Simulation summary

[HSE06 with spin–orbit coupling] Sc2Ca2Si2O (I4/mmm): intrinsic σ/τ at 300 K = 14 ×10¹⁸ per Ω m s, intrinsic σ/τ at 600 K = 19 ×10¹⁸ per Ω m s, intrinsic σ/τ at 900 K = 25 ×10¹⁸ per Ω m s
[DFT-r2SCAN] Y4PtZn2Al (R-3m): zz component of the Pt electric-field-gradient tensor in its principal axis system = 9.24 ×10²¹ V/m², asymmetry parameter of the electric field gradient at Pt = 0.00
[r²SCAN with HSE06 band edges] Tm4O4(BO3)Cl (P21/c), N on O's site, site 4e at 0.27 0.11 0.96, in the growth that favours it most: E_form at the VBM (q = +2) = 0.09 eV
[GW (G₀W₀@r²SCAN)] La(CN2)F (Cmcm): calculated minimum direct band gap = 4.85 eV, calculated E_g^SOC = 4.85 eV, calculated smallest direct gap including spin–orbit coupling (SOC) = 4.85 eV
[r²SCAN+U shifted to the HSE06 gap] Y3Ti4O12 (Pnma): index of refraction at 589 nm = 2.18
[DFT-r2SCAN] IrRh2Ni (Pmmm): antiferromagnetic transition temperature = 180 K, MFA critical temperature T_c = 236 K, Weiss temperature = 92 K, spin-wave velocity v_sw (maximum) = 34 km/s
[DFT-r2SCAN] Ga2Cu2Ca (P4/nmm): K/G = 3.35
[DFT-r2SCAN] Ir2LaCa2 (Immm), recoil-free γ-ray resonance absorption by iridium-193: quadrupolar splitting for Ir = 3.09 mm/s, zz component of the Ir electric-field-gradient tensor in its principal axis system = 19.3 ×10²¹ V/m², asymmetry parameter of the electric field gradient at Ir = 0.49